According to DFT (r2SCAN), cubic GdCu5 has a 5d orbital population per Gd atom (occupied states) of 2.7, a Gd 5d-band center vs. E_F (occupied states) of -2.76 eV, a 4f orbital population per Gd atom (occupied states) of 7.1, a Gd 4f-band center vs. E_F (occupied states) of -4.94 eV, a 3d orbital population per Cu atom (occupied states) of 9.7 and a Cu 3d-band center vs. E_F (occupied states) of -3.07 eV.
According to r2SCAN+U+rVV10, V2(OH)2BrCl (P3m1) has an in-plane electron effective mass m*_ab of 1.1 m_e and an electron effective mass along [001] of 1.6 m_e.
According to r2SCAN+U, Cr2 O16 P4 Pb3 (P21/c, #14) has a 6s orbital population per Pb atom (occupied states) of 1.9, an occupied Pb 6s band center relative to the valence band maximum of -5.37 eV, a 6p orbital population per Pb atom (occupied states) of 0.8, an occupied Pb 6p band center relative to the valence band maximum of -3.68 eV, a 3d orbital population per Cr atom (occupied states) of 4.0 and an occupied Cr 3d band center relative to the valence band maximum of -2.16 eV.
According to DFT (r2SCAN), Y2Rh3Ir2B4 (Fmmm) has an average partial charge on yttrium by Bader partitioning of 1.80 e, an average partial charge on rhodium by Bader partitioning of -0.65 e, an average partial charge on iridium by Bader partitioning of -0.65 e and an average partial charge on boron by Bader partitioning of -0.09 e.
According to DFT (r2SCAN), Li3AtCl2 (Imm2) has a m_e* of 0.41 m_e.
At the DFT (r2SCAN) level, CuCmO2 (R-3m, #166) shows an energy above the ground-state hull of 44 meV atom⁻¹, an energy of cohesion of 5.69 eV atom⁻¹, a density of 8.46 g/cm^3, a M_tot of 0.00 μB per formula unit and a formation enthalpy with spin-orbit coupling of -2.329 eV atom⁻¹.
At the r2SCAN+rVV10 level, Cl8 Hg2 K1 La1 (P-1, #2) shows a principal component of the electric field gradient at the potassium site of -1.45 ×10²¹ V/m², an electric field gradient asymmetry η at the potassium nucleus of 0.71, a size of the K NMR quadrupolar coupling C_Q of 2.11 MHz, a highest nuclear quadrupole resonance frequency of potassium of 1.14 MHz, a principal component of the electric field gradient at the lanthanum site of 12.4 ×10²¹ V/m² and an electric field gradient asymmetry η at the lanthanum nucleus of 0.20.
According to DFT (r2SCAN), Ti4Mo3Pt (Pmmm) has a Bader volume averaged over Ti sites of 10.1 Å³, a Bader volume averaged over Mo sites of 20.4 Å³ and a Bader volume averaged over Pt sites of 23.0 Å³.